Calculated properties

Crystal & Space group & Case & Theory & Remark & Result \\
\hline
pre-reactive complex for MoCl₅ + Si(OH)(NH₂)₃ → Mo(OSi(NH₂)₃)Cl₄ + HCl (gas phase) & - & doublet; second reactant: a molecular model of a silanol on nitride; surface modeled: silicon nitride & ωB97X-D3(BJ) & - & hydrogen–chlorine distance for the bond that the reaction forms 2.49 angstrom; H-Cl Mayer bond order (bond formed by the reaction) 0.00 \\
gas-phase dissociation InMe2(tBu) → InMe(tBu) + CH3 & - & - & B2GP-PLYP-D3(BJ)//ωB97X-D3(BJ) & not checked against measurements & BDE at 0 K 2.56 eV \\
Si-substituted GaN(0001) (one Si at the closest equivalent top-layer position with no bond to the reaction site, surface otherwise H-covered) & - & reaction CH3* + H* → CH4(g) (recombinative desorption) at two neighbouring top atoms (Ga-CH3 and Ga-H), 3/4 ML H, 1.05 nm² supercell & HSE06-D3(BJ)//r2SCAN+rVV10 & not checked against measurements; its electronic state is in doubt & energy of reaction to the separated products 2.11 eV \\
N1 Ti1 & Fm3̄m & unsupported nanowire of diameter 1.21 nm with its axis along [110], made, modeled as a periodic Ti₁₈N₁₈ cell of 36 atoms & r²SCAN & magnetic here, unlike the bulk, perhaps spuriously & density of states at the Fermi level 0.225 states/(eV atom) \\
the aqueous oxidation of the Si-H bond of Si(SiH3)(PH2)(OH)-H (a cluster model of silicon with phosphorus) by peracetic acid & - & 3 further explicit waters, etchant at 1 mol/L, multistep oxidation & PBE0-D3(BJ)/SMD//B3LYP-D4 & this method missed its lab check & overall free-energy barrier ΔG‡ (25 °C, largest climb from the reactants or any earlier minimum) 94.6 kJ mol⁻¹; log10(k_Eyring/s⁻¹) per bond at 25 °C with 1 mol/L etchant -3.8 \\
N1 Ta2 & P3̄1m & silver at the tantalum position (Ag_Ta), rich limits from the elemental reference phases or the onset of spontaneous vacancy formation, neglecting secondary compound phases & r²SCAN & not checked against measurements & solution energy of Ag under Ta-rich conditions, relative to bulk Ag 3.38 eV; solution energy of Ag under N-rich conditions, relative to bulk Ag 1.84 eV \\
In₂O₃ with an amorphous structure & - & In atom (bonded to 5 O at 2.04 to 2.39 Å), sample 4, generated by quenching, no defect introduced & HSE06 on r2SCAN geometries & such values missed their lab check, which had only other elements; a learned potential made the glass & ¹¹⁵In C_Q -323 MHz \\
N at O's lattice site in an m-HfO₂(010) stack between Pt(111) electrodes & - & 1.3 Å from the outermost atomic plane of the electrode at interface 1, coordinated by 2 Hf and 1 Pt, 9.4×10¹³ cm⁻² & LAK & one site in one model; the defect moves or rebonds away from this site; run without spin & electron transfer to the electrode from the defect (QTAIM/Bader), number of electrons -0.05; Bader charge on N -1.06 e \\